Calculated properties

* Ba2Ag2Cu2Se3S (Cm): BEEF-vdW (remark: doubtful: the cell and its end members may not have kept one structure) formation energy referenced to the Cmme phases of BaAgCuSe2 and BaAgCuS2 1.170 meV per atom
* BaAgCuSeS (C2/m): MACE-MPA-0 (machine-learned potential) (remark: doubtful: the cell and its end members may not have kept one structure) formation energy referenced to the Cmme phases of BaAgCuSe2 and BaAgCuS2 5.015 meV per atom